orthorhombic IrSiTe in #61, elements: metals / r2SCAN / energy of the cheapest swap of two unlike atoms 1.60 eV
Cu2ZnSnSeS3 in P1 / r2SCAN / energy of the cheapest swap of two unlike atoms 0.22 eV
monoclinic Pt3Cu2K2S8 in #12, elements: metals / r2SCAN / energy of the cheapest swap of two unlike atoms 1.86 eV
tetragonal CoFe4 in #139 / r2SCAN / energy of the cheapest swap of two unlike atoms 0.09 eV